Calculated properties

| Formula | Space group | System | measured | Functional | Remark | Result |
|---|---|---|---|---|---|---|
| Tl3NbSe4 | I-43m | - | - | PBE | - | average volume per atom 32.3 Å3/atom |
| BN | P-6m2 | atomically thin sheet, 4 layers | - | rev-vdW-DF2 | doubtful | ionization energy 6.04 eV |
| CdTe | - | (10-10) film, about 12 Å thick, with S for the outermost Te | - | HSE06@PBE | - | electron affinity χ 4.17 eV |
| BiSbTe3 | - | neutral Te vacancy (next to 1 Bi and 2 Sb) in a sheet, 20-atom cell, from the pure elements | - | PBEsol | - | energy of formation 1.33 eV |
| HfSnSe4 | P2/m | - | - | LDA | - | average DOS within approximately ±0.2 eV of the Fermi level 0.244 states/eV per atom |
| rock-salt VC | Fm-3m | - | - | PBEsol | - | average DOS within approximately ±0.4 eV of the Fermi level 0.548 states/eV per atom; direction-averaged ωp 6.196 eV; ρ × λ (directional average) 6.341 10⁻¹⁶ Ω m² |
| ordered Sn0.5Ge0.25Si0.25 | P-4m2 | - | - | PBEsol | - | calculated electronic gap between occupied and empty levels 0.000 eV |
| ZnSiPAs | R3m | neutral vacancy on the Zn sublattice, 28-atom cell | - | revPBE+D3(BJ) | - | average DOS within approximately ±0.4 eV of the Fermi level 0.189 states/eV per atom |
| (11-20)-oriented rhombohedral perovskite LaAlO3 surface | - | 10.7 Å film | bulk LaAlO3 (perovskite, R-3c): band gap = 5.6 eV | HSE06 | - | calculated energy gap 5.20 eV |
| BiSbSeTe2 | P2/m | atomically thin sheet, 1 layer | - | r²SCAN+D3(BJ) | - | electron affinity χ 4.36 eV |
| Ni3Fe | I4/mmm | Cu substituting for Fe, 20% Cu | - | PBEsol | - | length of lattice vector a 3.490 Å; c lattice constant 6.958 Å; average nearest-neighbor distance at the 12-coordinate dopant site 2.475 Å; change in cell volume per atom 0.035 % |
| AlSnN2Br | - | (100) film, about 7 Å thick (on the ordered crystal's own axes), with I for the outermost Br | - | PBEsol | - | electron work function 5.11 eV |
| NbWTe4 | P-6m2 | I substituting for Te (next to 3 W), 1 in 16 | - | rev-vdW-DF2 | - | length of lattice vector a 3.602 Å; c lattice constant 13.82 Å; average nearest-neighbor distance at the 3-coordinate dopant site 2.773 Å; change in cell volume per atom -0.422 % |
| L-SbOF | - | neutral vacancy on the O sublattice, 24-atom cell | - | PBE+D3(BJ) | - | average outward relaxation of the first-neighbor shell around the defect -0.077 Å; largest displacement magnitude among host-lattice atoms 0.368 Å |
| Te5Se | P2 | Bi substituting for Te (site 3 of 3), 1 in 20 | - | PET-OMat-S+D3(BJ) (machine-learned potential) | - | energy of substitution -0.15 eV |
| BaSr4Ta2Nb2O15 | P3m1 | - | - | vdW-DF | doubtful: it includes the strain energy of another functional's geometry | E_f -3.25 eV atom⁻¹ |